Calculations on YHf3N4 in P63/mmc with r2SCAN meta-GGA yield a B0 of 243 GPa.
Calculations on AgZnBeAlTe₄ in Pc with a search for surface states (r2SCAN+rVV10) (remark: may differ on a face or cut of like energy) yield a calculated total in-gap energy width of surface states of 0.00 eV, a calculated extent of occupied surface states into the band gap of 0.00 eV and a calculated extent of unoccupied surface states into the band gap of 0.00 eV.
Calculations on a (101̄0) slab of Hf₄Ir₂Pd₂Sn₂SbAs in R3m with r2SCAN meta-GGA (remark: may be polar) yield a γ_surf of 1.95 J/m2.
Calculations on interstitial H in Ba2InTaO6 in Fm-3m with r2SCAN meta-GGA yield a H–host binding energy for a single guest atom of -3.01 eV, a relaxation volume of one H interstitial of 6.4 Å³ and a ΔM_tot of the cell on adding one H atom of 1 μ_B.